DFT results

Within HSE06+D3, GeBr$_4$ (germanium(IV) bromide) (I$\bar{4}$2m, No. 121) is found to have a mean electron effective mass of 0.97 m_e. Within SG4, Pb$_3$HgSSe$_3$ (Cm, No. 8) is found to have a mean electron effective mass of 0.32 m_e. Within PBEsol, alpha-cristobalite GeO2 (P41212) (+3.6% shear strain between [100] and [001]) is found to have a mean electron effective mass of 0.45 m_e. Within GAM, K$_2$Ga$_2$As$_3$ (P2$_1$/c, No. 14) (uniaxially strained by +2.25% along [100], zero transverse strain) is found to have a mean electron effective mass of 0.16 m_e. Within LDA, KBrI6 (C2/m) is found to have a mean electron effective mass of 0.21 m_e. Within LDA, 3R-MoS2 (R3m) is found to have a mean electron effective mass of 0.57 m_e. As measured, MoS2 (P63/mmc) has an electron mass of 0.85 m_e (approximate, electron-doped surface layer, density of order 1e13 cm-2, ARPES). Li2AgF3 (P-3m1) (at 6 GPa) was studied in LDA, where its mean electron effective mass equals 1.09 m_e. Within HSE06+D3(BJ), C6H4BrNO2 (P1) (at 2 GPa) is found to have a mean electron effective mass of 2.90 m_e. Pb$_3$CdTe$_4$ (R$\bar{3}$m, No. 166) was studied in HSE06, where its mean electron effective mass equals 0.14 m_e. Within HSE06+D3(BJ), C$_4$Cl$_3$CoO$_4$Ge (R3, No. 146) (external pressure of 1.5 GPa) is found to have a mean electron effective mass of 1.88 m_e. LiLuH$_4$ (I4$_1$/a, No. 88) was studied in HSE06, where its mean electron effective mass equals 0.49 m_e. Within LDA, CsAgS$_3$ (C2/c, No. 15) is found to have a mean electron effective mass of 0.50 m_e. Within HSE06, K$_4$Au$_2$PBi (Amm2, No. 38) (+1% [100] uniaxial strain) is found to have a mean electron effective mass of 0.38 m_e. BaSBr (C2/m, No. 12) was studied in HSE06, where its mean electron effective mass equals 0.64 m_e. Pb$_4$Cd$_2$O$_4$BrCl$_3$ (P1, No. 1) ((010) in-plane biaxial strain of -1.5%) was studied in rVV10, where its mean electron effective mass equals 0.49 m_e. AlGaS2Te (Pmm2) (+4.5% shear strain between [100] and [001]) was studied in TM (remark: doubtful), where its mean electron effective mass equals 0.52 m_e. Within rVV10, C$_{16}$H$_{12}$N$_2$O$_8$PtS$_4$ (P$\bar{1}$, No. 2) (external pressure of 4 GPa) (remark: doubtful: the cell isn't fully relaxed) is found to have a mean electron effective mass of 1.14 m_e. C$_8$H$_8$O$_2$Se$_2$ (P$\bar{1}$, No. 2) (constrained to the C$_8$H$_8$O$_2$S$_2$ lattice) was studied in rVV10, where its mean electron effective mass equals 1.21 m_e. Within rev-vdW-DF2, Sn$_8$TeSe$_7$ (Cm, No. 8) (remark: doubtful) is found to have a mean electron effective mass of 0.17 m_e. Within r²SCAN+rVV10, C$_5$FeTe$_5$ (C2/c, No. 15) is found to have a mean electron effective mass of 2.02 m_e. C$_2$H$_6$Hg (P2$_1$/c, No. 14) was studied in rVV10, where its mean electron effective mass equals 0.79 m_e. C$_5$H$_{13}$O$_3$P (P2$_1$/c, No. 14) (external pressure of 2 GPa) was studied in rVV10, where its mean electron effective mass equals 0.69 m_e. cubic potassium tantalum oxide was studied in mBJ+SOC, where its mean electron effective mass equals 0.51 m_e. Experimentally, it has an electron mass of 0.5 m_e (density-of-states, degenerate n-type, Schottky barrier tunnelling). Within rVV10, C$_4$H$_8$N$_{10}$O$_8$ (P$\bar{1}$, No. 2) ((010) in-plane biaxial strain of +0.8%) (remark: doubtful) is found to have a mean electron effective mass of 4.46 m_e. Ba$_2$MnB$_2$O$_6$ (C2/m, No. 12) (ferromagnetic) was studied in PBEsol, where its mean electron effective mass equals 2.08 m_e. Pb$_2$Zn$_3$Se$_3$Te$_2$ (R3m, No. 160) (external pressure of 1 GPa) was studied in r2SCAN, where its mean electron effective mass equals 0.65 m_e. BaAgPS$_4$ (I$\bar{4}$, No. 82) was studied in r2SCAN (remark: doubtful: it relaxed to a cell whose proportions differ from the given one's by over 8%), where its mean electron effective mass equals 3.15 m_e. Li2UO4 (Cmmm) was studied in r2SCAN (remark: doubtful), where its mean electron effective mass equals 8.86 m_e. Sc$_3$GaAl$_4$N$_8$ (Cm, No. 8) ((010) in-plane biaxial strain of +1%) was studied in MS-B86bl, where its mean electron effective mass equals 0.33 m_e. Within SCAN, Tl$_2$SnH$_5$F (I4mm, No. 107) is found to have a mean electron effective mass of 0.44 m_e. Within r2SCAN, BaCaAsH (P6$_3$mc, No. 186) is found to have a mean electron effective mass of 1.10 m_e. Within r²SCAN+D3(BJ), C$_{12}$H$_{10}$Cl$_2$HgN$_2$O$_4$ (P$\bar{1}$, No. 2) is found to have a mean electron effective mass of 5.43 m_e.